DFT results

We ran PBEsol on Sr2AgAu5Ga8 in I4mm and found that its crystal density is 9.317 g/cm³, its avg. NN distance rNN is 2.709 Å, its lattice constant a is 6.153 Å, its length of lattice vector c is 17.19 Å, its mean nearest-neighbour (NN) distance of silver for a coordination number of 5 is 2.650 Å and its mean nearest-neighbour (NN) distance of gold for a coordination number of 5 is 2.633 Å.

When ordered Cd0.75Zn0.125Hg0.125S0.75Te0.25 in #1 is calculated with HSE06, the crystal density is 5.316 g/cm³, the avg. NN distance rNN is 2.536 Å, the lattice constant a is 8.146 Å, the b-axis lattice constant is 8.167 Å, the length of lattice vector c is 8.472 Å and the mean nearest-neighbour (NN) distance of zinc for a coordination number of 4 is 2.474 Å.

When Mg4Zr2Ag3AuGa4 in #6 is calculated with r²SCAN, the crystal density is 6.722 g/cm³, the avg. NN distance rNN is 2.692 Å, the lattice constant a is 7.626 Å, the b-axis lattice constant is 4.402 Å, the length of lattice vector c is 8.341 Å and the conventional unit cell angle β is 107.8 degrees.

When Hf3Ta3Zr2V in #146 is calculated with PBEsol, the crystal density is 12.58 g/cm³, the avg. NN distance rNN is 2.758 Å, the lattice constant a is 8.246 Å, the length of lattice vector c is 8.823 Å, the mean nearest-neighbour (NN) distance of zirconium for a coordination number of 11 is 3.051 Å and the mean nearest-neighbour (NN) distance of vanadium for a coordination number of 11 is 2.937 Å.

We ran PBEsol on Y2TaNbN4O2 in C2 and found that its crystal density is 7.321 g/cm³, its avg. NN distance rNN is 2.052 Å, its lattice constant a is 9.573 Å, its b-axis lattice constant is 5.635 Å, its length of lattice vector c is 5.588 Å and its conventional unit cell angle β is 125.7 degrees.

We ran r2SCAN+rVV10 on MoVW2Se8 in #3 and found that its crystal density is 7.418 g/cm³, its avg. NN distance rNN is 2.468 Å, its lattice constant a is 5.826 Å, its b-axis lattice constant is 6.825 Å, its length of lattice vector c is 6.460 Å and its conventional unit cell angle β is 92.37 degrees.

We ran r²SCAN on CuAg4 in #71 and found that its crystal density is 10.16 g/cm³, its avg. NN distance rNN is 2.781 Å and its mean nearest-neighbour (NN) distance of copper for a coordination number of 12 is 2.804 Å.

When Zr4Ir4Fe3Co in P2/m is calculated with r²SCAN, the crystal density is 11.90 g/cm³, the avg. NN distance rNN is 2.631 Å, the lattice constant a is 4.904 Å, the b-axis lattice constant is 5.418 Å, the length of lattice vector c is 7.147 Å and the conventional unit cell angle β is 90.64 degrees.